{"formula": "amorphous InGaZnO4 slab, bare before 6.0 HF per nm² were added", "case": "recoil ejection of F from the surface, F pushed directly away from the surface along its normal, 1 F-Zn and 1 F-In bonds holding it, 0.38 Å beneath the uppermost atom, 1.16 nm² cell at 0 K", "xc": "r²SCAN", "remark": "a learned potential made the glass", "length of its F-Zn bond to the surface (before the kick) [Å]": 2.14, "length of its F-In bond to the surface (before the kick) [Å]": 2.12, "Bader charge of the kicked F (before the kick) [e]": -0.78, "mean Bader charge of the In bonded to it (before the kick) [e]": 2.06, "mean Bader charge of the Zn bonded to it (before the kick) [e]": 1.41}